DFT results

When Al6C5 (C2/m, No. 12) is calculated with DFT-PBEsol, the formation enthalpy is 0.27 eV/atom.
We ran r²SCAN+D3(BJ) on BaLaBi2Sb2 (Cm, No. 8) (remark: doubtful: it includes the strain energy of another functional's geometry) and found that its formation enthalpy is -0.72 eV/atom.
We ran optB88-vdW on YInGaSb3 (C2/m, No. 12) (remark: doubtful: it includes the strain energy of another functional's geometry) and found that its formation enthalpy is -0.24 eV/atom.
When MgCdFeF6 (C2/c, No. 15) is calculated with PBE+U, the formation enthalpy is -2.96 eV/atom.
When CsRbTeI6 (F-43m) is calculated with PET-OMat-S (machine-learned potential), the formation enthalpy is -0.94 eV/atom.
When Ca2ZrSnO6 (Pmm2, No. 25) is calculated with MACE-MPA-0 (machine-learned potential), the formation enthalpy is -2.78 eV/atom.
When PbGeO2 (Cmc21, No. 36) is calculated with DFT-PBE, the formation enthalpy is -1.08 eV/atom.
When Nb6CN2 (P-31m, No. 162) (P-31m atomic arrangement with 33% mixed pairs) is calculated with LAK (remark: doubtful: it includes the strain energy of another functional's geometry), the formation enthalpy is -0.87 eV/atom.
We ran PET-MAD-S 1.6 (machine-learned potential) on C3Si (P3m1, No. 156) and found that its formation enthalpy is 0.40 eV/atom.
We ran r²SCAN+rVV10 on SrZrC2I2 (Cm, No. 8) (remark: doubtful: it includes the strain energy of another functional's geometry) and found that its formation enthalpy is -0.92 eV/atom.
When Mn6PbO8 (Fm-3m, No. 225) is calculated with PBE+U, the formation enthalpy is -1.65 eV/atom.
We ran DFT-PBEsol on ordered In0.5Al0.5ScSe3 (R3, No. 146) and found that its formation enthalpy is -1.12 eV/atom.
When MgZn2O3 (P3m1, No. 156) (P3m1 atomic arrangement with 33% mixed pairs) is calculated with DFT-r2SCAN (remark: doubtful: it includes the strain energy of another functional's geometry), the formation enthalpy is -2.08 eV/atom.
When Y6V6P17 (Fmm2) is calculated with DFT-PBE, the formation enthalpy is -0.61 eV/atom.
When CdIn2SnO6 (P-6m2, No. 187) is calculated with optB88-vdW (remark: doubtful: it includes the strain energy of another functional's geometry), the formation enthalpy is -1.47 eV/atom.
When In3Ga2AlN6 (Cm) is calculated with DFT-r2SCAN (remark: doubtful: it includes the strain energy of another functional's geometry), the formation enthalpy is -0.47 eV/atom.
When CuInO2 (P3m1) is calculated with DFT-r2SCAN (remark: doubtful: it includes the strain energy of another functional's geometry), the formation enthalpy is -0.99 eV/atom.
When InSn (R-3m, No. 166) is calculated with revTPSS, the formation enthalpy is -0.06 eV/atom.
We ran PET-OMat-S (machine-learned potential) on SnSi5C6 (P3m1, No. 156) and found that its formation enthalpy is 0.01 eV/atom.
We ran optB88-vdW on SnC6 (P6/mmm, No. 191) (remark: doubtful: it includes the strain energy of another functional's geometry) and found that its formation enthalpy is 0.32 eV/atom.
When YSc2Al2N5 (Imm2, No. 44) is calculated with r²SCAN+rVV10+SOC, the formation enthalpy is -1.68 eV/atom.
We ran RPBE on CrVO3 (R-3, No. 148) (remark: doubtful: it includes the strain energy of another functional's geometry) and found that its formation enthalpy is -2.05 eV/atom.
When In3PAs2 (Imm2, No. 44) is calculated with DFT-r2SCAN (remark: doubtful: it includes the strain energy of another functional's geometry), the formation enthalpy is -0.39 eV/atom.
When CuInNCl (R3m, No. 160) is calculated with DFT (LDA) (remark: doubtful: it includes the strain energy of another functional's geometry), the formation enthalpy is -0.07 eV/atom.